Computed values

Compound & Theory & Result \\
\hline
In0.75Al0.1875Ga0.0625P/InP on InP(001) & HSE06 + SOC & electron barrier from the first layer into the second -0.235 eV; hole barrier from the first layer into the second -0.016 eV; theoretical first layer's gap 1.636 eV; theoretical second layer's gap 1.384 eV \\
AlGaN (Al fraction 0.75)/AlGaN (Al fraction 0.875) heterojunction on a (0001) AlN substrate & HSE06 + SOC & electron barrier from the first layer into the second 0.210 eV; theoretical first layer's gap 5.042 eV; theoretical second layer's gap 5.327 eV \\